Mo2Pd3 intermetallic (No. 139) / PET-OMat-S (machine-learned potential) / elastic constant C44 113.6 GPa / Poisson's ratio (Hill average) 0.313 / longitudinal speed of sound in a polycrystal 5.311 km/s / transverse speed of sound in a polycrystal 2.769 km/s / elastic Debye temperature 372.0 K
CNSi2Ti4 (No. 164), Ge replacing Si, 1 in 8 / GGA-PBEsol / substitution energy 0.0 eV